Task: estimate the r2SCAN meta-GGA result for the (112) surface of TiVW2 (space group Immm).
Answer: vacuum work function 4.66 eV

Task: estimate the r²SCAN+U result for BaSr$_{2}$Y$_{2}$Cu$_{2}$PtO$_{10}$ (space group Cm) (remark: without scattering by spins).
Answer: BTE-calculated LTC along the a axis at 300 K using r2SCAN+U 1.92 W/(m K), r2SCAN+U phonon thermal conductivity in the b direction at 300 K from the Boltzmann transport equation 2.58 W/(m K), phonon thermal conductivity in the c direction at 300 K from the BTE with r2SCAN+U force constants 2.33 W/(m K), maximum directional κ$_{L}$ at 300 K from the r2SCAN+U phonon Boltzmann transport equation 2.58 W/(m K) and directionally averaged isotopically pure lattice thermal conductivity κ$_{lat}$ at 300 K from the Boltzmann transport equation with r²SCAN+U 2.23 W/(m K)